Simulation summary

* orthorhombic ZnCs2Br4 (space group Pnma), +1.5% axial strain in the [010] direction: PBE m_e* 0.39 mₑ
* monoclinic ZnCd3Te4 (space group Cm), biaxial ε_∥ = +1.5%, (001) plane: r2SCAN m_e* 0.10 mₑ